Computed values

[PBEsol] BeCd2HgSe4 (Pmm2): a = 4.092 Å, b-axis lattice constant = 8.252 Å, length of lattice vector c = 5.936 Å
[PBE+rVV10L] MoNbSe₄ (No. 187), neutral vacancy on the Se sublattice (next to 3 Nb), 24-atom cell: average DOS within approximately ±0.4 eV of the Fermi level = 0.280 states/eV per atom